Calculated properties

formula	method	mean phonon frequency (Mg) [cm-1]	mean phonon frequency (N) [cm-1]
alpha-magnesium nitride	r2SCAN	334	482